At the PET-OMAD-S (machine-learned potential) level, alpha-CdSO4 (+1.5% biaxial strain in the (001) plane) (remark: without LO-TO splitting) shows an ω_max(Γ) of 1098 1/cm.